Computed values

transition-state theory on r2SCAN+rVV10 (no better than guessing on published processes) run on bare (100) face of TiN vs. amorphous Al2O3 with 7.2 OH per nm², initial uptake of tricarbonyl(cycloheptatriene)molybdenum after the inhibitor acetic acid (100 Pa; a layer with a one-molecule gap in each cell wherever it stays), precursor at 10 Pa (remark: this method missed its lab check on sticking probabilities; first steps on ideal surfaces, not a film's selectivity; one patch of a glass that a learned potential made; the limits are for a further step that takes 1 s or no time; the slab has a lower form; this approach missed its lab check on selectivity; uptake on Al2O3 is rough; uptake on TiN(100) is rough) finished: lower-bound log₁₀ uptake-rate ratio, TiN(100)/Al2O3, at 150 °C = 1.8, lower-bound log₁₀ uptake-rate ratio, TiN(100)/Al2O3, at 250 °C = -1.1, lower-bound log₁₀ uptake-rate ratio, TiN(100)/Al2O3, at 350 °C = -2.2, upper bound of the log10 uptake-rate ratio of TiN(100) to Al2O3 at 150 °C = 12.9, upper bound of the log10 uptake-rate ratio of TiN(100) to Al2O3 at 250 °C = 10.2, upper bound of the log10 uptake-rate ratio of TiN(100) to Al2O3 at 350 °C = 8.4